DFT results

compound  space group  theory  a-axis plasma energy [eV]  c-axis plasma frequency [eV]
Ta<sub>2</sub>GaC MAX phase  P6<sub>3</sub>/mmc  r2SCAN  5.8  3.0